{"compound": "monolayer Bi2Se3 on Cu(111)", "method": "r2SCAN+rVV10 with HSE06 band edges", "remark": "this method failed a lab check: a barrier's change between two contacts, against spectra", "φBn [eV]": -0.989}
{"compound": "AsEuFZn", "space_group": "No. 129", "method": "r2SCAN with spin–orbit coupling", "MAE per unit volume [MJ/m³]": 0.12, "magnetocrystalline anisotropy energy [meV per magnetic atom]": 0.057}
{"compound": "O8SnSr6", "space_group": "No. 225", "system": "point defect Mn_Sn, at the chemical potential limit most favorable to the defect", "method": "r2SCAN with HSE06 band edges", "remark": "further charges may be stable", "formation energy at the VBM for charge state +3 [eV]": 0.19, "formation energy at the VBM for charge state +2 [eV]": -0.13, "formation energy at the VBM for charge state +1 [eV]": 0.29, "formation energy at the VBM for charge state 0 [eV]": 1.09}
{"compound": "Ti2FeCoIr2In2", "space_group": "P-4m2", "method": "r2SCAN with spin–orbit coupling", "MAE per unit volume [MJ/m³]": 0.12, "magnetocrystalline anisotropy energy [meV per magnetic atom]": 0.045}
{"compound": "rutile (titanium(IV) oxide)", "system": "point defect C_Ti, at the chemical potential limit most favorable to the defect", "method": "r2SCAN with HSE06 band edges", "defect formation energy at mid-gap [eV]": 1.31}
{"compound": "CaV2O6", "space_group": "C2/m", "system": "Cl on O's site, site 4i at 0.09 0 0.73, in the growth that favours it most", "method": "r2SCAN with HSE06 band edges", "defect formation energy at mid-gap [eV]": 0.43}
{"compound": "La6RhRu2", "space_group": "No. 12", "system": "99Ru Mössbauer parameters", "method": "r²SCAN", "chemical isomer shift of Ru relative to ruthenium metal [mm/s]": 0.33, "quadrupolar coupling constant at the Ru nucleus [mm/s]": -0.43, "ruthenium electric field gradient (Vzz) [×10²¹ V/m²]": -5.55, "electric field gradient asymmetry η at the ruthenium nucleus": 0.10}
{"compound": "Ba3O9PtRuY", "space_group": "No. 12", "method": "r2SCAN shifted to the HSE06 gap", "absorption coefficient at 589 nm from direct transitions [per μm]": 9.2}
{"compound": "pyrochlore neodymium iridate", "method": "r²SCAN", "total magnetic moment μ_tot excluding 4f electrons [μB per formula unit]": 0.00}
{"compound": "BaMg2Bi2(0001)/Rb2Se(111) stack", "method": "r2SCAN+rVV10 with HSE06 band edges", "remark": "this method missed its lab check", "conduction band offset Ec(BaMg2Bi2) − Ec(Rb2Se) [eV]": -0.08}
{"compound": "As2Ge3Te6", "space_group": "No. 166", "method": "r2SCAN with spin–orbit coupling", "remark": "The undoped crystal's own electrons and holes change the coefficient by 10 μV/K or more up to 10¹⁸ per cm³ at 300 K, up to 10¹⁹ at 600 K and up to 10²⁰ at 900 K, and the second set's often at heavier doping and lower temperature too. Those values hang on the gap, and on giving electrons and holes the same relaxation time. r2SCAN usually makes a gap too narrow", "a-axis Seebeck coefficient αa (undoped, T = 300 K) [μV K⁻¹]": 43, "a-axis Seebeck coefficient αa (undoped, T = 600 K) [μV K⁻¹]": 39, "a-axis Seebeck coefficient αa (undoped, T = 900 K) [μV K⁻¹]": 4, "intrinsic Seebeck coefficient along the c axis at 300 K [μV K⁻¹]": 253, "intrinsic Seebeck coefficient along the c axis at 600 K [μV K⁻¹]": 225, "intrinsic Seebeck coefficient along the c axis at 900 K [μV K⁻¹]": 98}
{"compound": "AgAu2O4", "space_group": "No. 88", "system": "197Au Mössbauer parameters", "method": "r²SCAN", "Mössbauer quadrupole splitting of gold [mm/s]": 1.22, "gold electric field gradient (Vzz) [×10²¹ V/m²]": 11.1, "electric field gradient asymmetry η at the gold nucleus": 0.46}
{"compound": "Br3Cl4Cs8", "space_group": "No. 12", "method": "r2SCAN+rVV10", "first-neighbor distance r(Cs–Cl) [Å]": 3.48, "first-neighbor distance r(Cs–Br) [Å]": 3.54}
{"compound": "IrRh3Zn4", "space_group": "No. 123", "system": "193Ir Mössbauer parameters", "method": "r²SCAN", "Mössbauer quadrupole splitting of iridium [mm/s]": -0.01, "iridium electric field gradient (Vzz) [×10²¹ V/m²]": -0.093, "electric field gradient asymmetry η at the iridium nucleus": 0.00}
{"compound": "SrCuInS3", "space_group": "P21/m", "system": "V on Cu's site", "method": "DD-RSH-CAM", "(-/2-) CTL above the VBM [eV]": 2.30, "(-/2-) CTL below the CBM [eV]": 0.03}
{"compound": "cubic F10KY3", "system": "point defect O_F, Wyckoff site 32f, x = 0.39, y = 0.39, z = 0.39", "method": "r2SCAN with HSE06 band edges", "(3+/2+) CTL above the VBM [eV]": 0.42}